Compound  Symmetry  Case  Method  Result
Hf$_6$FeGa$_2$  P-62m  -  r2SCAN  spectral bandwidth of optical hyperbolicity 0.00 eV; C* (CIE L*C*h) 2; CIELAB L* 75; CIELAB a* -1; b* value -1; smallest principal plasma frequency ħω_p 1.58 eV
MgSnN2  Pna21  (100) surface  r2SCAN+rVV10  γ$_{surf}$ 1.95 J/m²
LaCr$_3$(BO$_3$)$_4$  R32  -  r2SCAN+U  bulk modulus K 185 GPa
Ba$_{12}$Pt$_5$Ag  C2/m  -  r2SCAN+rVV10  magnetic moment per atom 0.00 μB/atom
Sr2CuSb2O8  C2/m  -  r2SCAN+U  phonon mean free path at 50% cumulative lattice thermal conductivity at 300 K (BTE, r2SCAN+U) 44.6 nm; 4-phonon to total scattering rate ratio τ$_{4ph}$⁻¹/τ$_{tot}$⁻¹ for heat-carrying modes (phonon BTE, r2SCAN+U, 300 K) 3.0 %
Ga5GeAs3Te  P1  -  r2SCAN+rVV10  bulk modulus K 66 GPa
Mg2CdS3  Cc  -  r2SCAN+rVV10  max. principal κ$_L$ (300 K, BTE, r2SCAN) 8.28 W/m-K
HfTiCN  R3m  (10-14) slab  r2SCAN  γ$_{surf}$ 1.62 J/m²